At the optB88-vdW level, the (0 1 0) face of NbRbS₃ (Cmc2₁) (6.1 Å thick film) shows a conduction band minimum below the vacuum level of 4.33 eV.
At the DFT-PBEsol level, a S dopant on a Se site (site 2 of 2) in ordered Sn₃SbTe₀.₅Se₁.₅ (P1̄) (1 of 9 replaced) shows a density of states within about 0.4 eV of the Fermi energy of 0.478 states/eV per atom.
At the DFT-PBEsol level, Pt₂YBa (P4/mmm) shows a volume of 23.4 A^3/atom.
According to PET-OMat-S (machine-learned potential), a Si dopant on an Al site in H₆AlO₄I (C2/c) (1 of 4 replaced) has a substitution energy E_sub of 2.27 eV.